DFT results

- ZrTe₅ (zirconium pentatelluride) (Cmcm), ε_[001] = -0.75%, uniaxial: DFT-LDA V/N 31.9 Å3/atom
- La₂Zr₂O₇ (lanthanum zirconate) (C2/m), -3% biaxial strain parallel to (001): r2SCAN meta-GGA calculated VBM–CBM gap 4.66 eV
- TiSn₂S₆ (P3̄1m): rev-vdW-DF2 V/N 21.9 Å3/atom
- Mn₂GeSn (P4/mmm): HSE06 hybrid DFT (remark: not the ground state) density of states N(E) averaged over approximately EF ± 0.2 eV 0.484 states/eV per atom, DOS spin polarization near EF -19.94 %, maximum local spin moment 3.458 Bohr magnetons
- V2N (I41/amd): optB88-vdW density of states N(E) averaged over approximately EF ± 0.2 eV 0.918 states/eV per atom
- K₂Ge₂Br₄ICl (Pm): r2SCAN meta-GGA calculated lowest direct band-gap energy E_dir 2.836 eV
- NaMnSi₂O₆ pyroxene, ferromagnetic configuration: BLYP total magnetic moment per atom 0.40 μB per atom
- CoNiAl2 (Fm-3m): GAM (remark: doubtful) average electron speed at the Fermi level 4.333 10⁵ m/s
- Au₃BiSe₄ (C2/m): PET-OMAD-S (machine-learned potential) formation energy per atom -0.08 eV atom⁻¹
- Y₃PdNiCuSi₃ (P6̄): DFT (PBEsol) density of states N(E) averaged over approximately EF ± 0.2 eV 0.318 states/eV per atom, Hill shear modulus 61.20 GPa, VRH Young's modulus 156.3 GPa, second-order elastic constant C11 178.3 GPa, second-order elastic constant C12 71.04 GPa, second-order elastic constant C13 90.38 GPa
- CaSiN₂ (calcium silicon nitride) (P4/nmm): MACE-MPA-0 (machine-learned potential) formation energy per atom -1.03 eV atom⁻¹
- Sr₂ZrO₂Se₂ (I4/mmm): DFT (PBEsol) polycrystalline transverse sound velocity 3.053 km/s, θD^el 371.0 K